First-principles data

crystal & symmetry & system & theory & remark & initial-state Al 2p BE shift vs. pristine bulk (one atom, 1.9 Å from defect center) [eV] & Al 2p core-electron binding energy shift ΔCEBE referenced to defect-free bulk (initial-state model, mean of 2 atoms at a distance of 2.0 Å from the defect centre) [eV] & initial-state Al 2p BE shift vs. pristine bulk (one atom, 2.6 Å from defect center) [eV] & initial-state Al 2p BE shift vs. pristine bulk (one atom, 3.0 Å from defect center) [eV] \\
\hline
α-Al2O3 & R-3c & C on O's site, charge +2 & r²SCAN & such values missed their lab check, which had only other elements & 0.25 & 0.91 & 0.89 & 1.07 \\